Simulation summary

Within r2SCAN, YRh2Ga5 [Immm] is found to have a ⟨q_Bader⟩(Y) of 1.75 e, a ⟨q_Bader⟩(Rh) of -1.19 e and a ⟨q_Bader⟩(Ga) of 0.13 e.
BaCuSb [P63/mmc] was studied in r2SCAN+rVV10, where its ⟨q_Bader⟩(Ba) equals 1.30 e, its ⟨q_Bader⟩(Cu) equals -0.22 e and its ⟨q_Bader⟩(Sb) equals -1.08 e.
Within r2SCAN, cesium metaniobate (CsNbO3) [P-1, triclinic] is found to have a ⟨q_Bader⟩(Cs) of 0.88 e, a ⟨q_Bader⟩(Nb) of 2.79 e and a ⟨q_Bader⟩(O) of -1.22 e.
HfPd2Zn3 [P6/mmm] was studied in r2SCAN, where its ⟨q_Bader⟩(Hf) equals 1.67 e, its ⟨q_Bader⟩(Pd) equals -0.94 e and its ⟨q_Bader⟩(Zn) equals 0.07 e.
C16H10CrO6S [P2_1/m, monoclinic] was studied in r2SCAN+rVV10, where its ⟨q_Bader⟩(Cr) equals 1.28 e, its ⟨q_Bader⟩(H) equals 0.06 e, its ⟨q_Bader⟩(C) equals 0.32 e, its ⟨q_Bader⟩(O) equals -1.20 e and its ⟨q_Bader⟩(S) equals 0.27 e.
Within r2SCAN, Al2Cu3Lu [Cmmm, orthorhombic] is found to have a ⟨q_Bader⟩(Lu) of 1.64 e, a ⟨q_Bader⟩(Cu) of -1.19 e and a ⟨q_Bader⟩(Al) of 0.96 e.
ordered Mg0.5Zn2.5Ni2 [P4/mmm, tetragonal] was studied in r2SCAN, where its ⟨q_Bader⟩(Mg) equals 1.52 e, its ⟨q_Bader⟩(Ni) equals -0.26 e and its ⟨q_Bader⟩(Zn) equals -0.10 e.
F5K2Ni [P4/mmm, tetragonal] was studied in r2SCAN+U, where its ⟨q_Bader⟩(K) equals 0.91 e, its ⟨q_Bader⟩(Ni) equals 1.71 e and its ⟨q_Bader⟩(F) equals -0.71 e.
CdCs2Sb2Zn [Ibam, orthorhombic] was studied in r2SCAN+rVV10, where its ⟨q_Bader⟩(Cs) equals 0.68 e, its ⟨q_Bader⟩(Cd) equals 0.29 e, its ⟨q_Bader⟩(Zn) equals 0.34 e and its ⟨q_Bader⟩(Sb) equals -0.99 e.
Zr8C4O [P-4m2] was studied in r2SCAN, where its ⟨q_Bader⟩(Zr) equals 1.33 e, its ⟨q_Bader⟩(C) equals -2.28 e and its ⟨q_Bader⟩(O) equals -1.50 e.
CaNbO3 [R3c, rhombohedral] was studied in r2SCAN, where its ⟨q_Bader⟩(Ca) equals 1.61 e, its ⟨q_Bader⟩(Nb) equals 2.48 e and its ⟨q_Bader⟩(O) equals -1.36 e.
LiSrP [P63/mmc] was studied in r2SCAN, where its ⟨q_Bader⟩(Li) equals 0.85 e, its ⟨q_Bader⟩(Sr) equals 1.41 e and its ⟨q_Bader⟩(P) equals -2.26 e.
Au2BiTe [R-3m, rhombohedral] was studied in r2SCAN+rVV10, where its ⟨q_Bader⟩(Au) equals -0.42 e, its ⟨q_Bader⟩(Bi) equals 0.70 e and its ⟨q_Bader⟩(Te) equals 0.13 e.
Within r2SCAN, O6RhSr3 [R-3, rhombohedral] is found to have a ⟨q_Bader⟩(Sr) of 1.61 e, a ⟨q_Bader⟩(Rh) of 2.01 e and a ⟨q_Bader⟩(O) of -1.14 e.
Within r2SCAN+rVV10, C16H14N2OS [P2_1, monoclinic] is found to have a ⟨q_Bader⟩(C) of 0.18 e, a ⟨q_Bader⟩(H) of 0.06 e, a ⟨q_Bader⟩(O) of -1.20 e, a ⟨q_Bader⟩(N) of -1.26 e and a ⟨q_Bader⟩(S) of 0.12 e.
Ti5Ga3O [P63/mcm] was studied in r2SCAN, where its ⟨q_Bader⟩(Ti) equals 1.23 e, its ⟨q_Bader⟩(Ga) equals -1.58 e and its ⟨q_Bader⟩(O) equals -1.43 e.
C4Ca3Ir [C2/m, monoclinic] was studied in r2SCAN, where its ⟨q_Bader⟩(Ca) equals 1.45 e, its ⟨q_Bader⟩(Ir) equals -0.77 e and its ⟨q_Bader⟩(C) equals -0.90 e.
Within r2SCAN, YCuIn2 [I4/mmm] is found to have a ⟨q_Bader⟩(Y) of 1.53 e, a ⟨q_Bader⟩(Cu) of -0.67 e and a ⟨q_Bader⟩(In) of -0.43 e.
CoIn2La [Cmcm, orthorhombic] was studied in r2SCAN, where its ⟨q_Bader⟩(La) equals 1.14 e, its ⟨q_Bader⟩(Co) equals -0.68 e and its ⟨q_Bader⟩(In) equals -0.23 e.
BaPb2HgF8 [Pmmm] was studied in r2SCAN, where its ⟨q_Bader⟩(Ba) equals 1.72 e, its ⟨q_Bader⟩(Pb) equals 1.62 e, its ⟨q_Bader⟩(Hg) equals 1.36 e and its ⟨q_Bader⟩(F) equals -0.79 e.
strontium disulfide (SrS2) [I4/mcm, tetragonal] was studied in r2SCAN, where its ⟨q_Bader⟩(Sr) equals 1.53 e and its ⟨q_Bader⟩(S) equals -0.77 e.
Ba2O6PaPd [P4/mmm, tetragonal] was studied in r2SCAN, where its ⟨q_Bader⟩(Ba) equals 1.58 e, its ⟨q_Bader⟩(Pd) equals 1.18 e, its ⟨q_Bader⟩(Pa) equals 2.92 e and its ⟨q_Bader⟩(O) equals -1.21 e.
Au5Zn [Cmmm, orthorhombic] was studied in r2SCAN, where its ⟨q_Bader⟩(Au) equals -0.14 e and its ⟨q_Bader⟩(Zn) equals 0.72 e.
V2AsN [P63/mmc] was studied in r2SCAN, where its ⟨q_Bader⟩(V) equals 1.35 e, its ⟨q_Bader⟩(As) equals -0.96 e and its ⟨q_Bader⟩(N) equals -1.74 e.